Simulation summary

formula  system  functional  remark  oxygen-17 quadrupolar coupling C_Q [MHz]
amorphous InGaZnO4 (cooled at 3 K/ps)  O atom (bonded to 2 In and 2 Zn; 2.80 Å from the defect) at an O vacancy holding two H (charge +2; as one H on metal and a hydroxyl; the missing O was bonded to 2 In, 1 Ga and 1 Zn; nearest metals Ga at 1.9 Å, Zn at 2.1 Å, In at 2.3 Å, In at 2.5 Å and Zn at 3.3 Å)  HSE06 on r²SCAN geometries  such values missed their lab check; a learned potential made the glass  -1.99